Computed values

Si0.5Ge0.5(100)-(2×1), with one H on each dimer atom, etch step Cl2(g) → Cl (on a further Si) + Cl (on a further Si), with the surface's Ge-Si and Ge-Si parted (the first reaction of Cl2 near the Ge-Ge back bond of (*Ge)2(*SiH)GeH), 1.22 nm² cell by RPBE//r2SCAN+rVV10 (remark: r2SCAN+rVV10 missed its lab check on barriers; a lower path may exist; another bond may react more easily; one random arrangement of the alloy; the path was followed in a higher electronic state) → activation barrier (from the adsorbed state) 0.39 eV, transition-state energy (relative to the separated reactants) 0.45 eV, reverse barrier (from an intermediate) 1.63 eV, overall barrier (largest rise from any state to a later one) 0.53 eV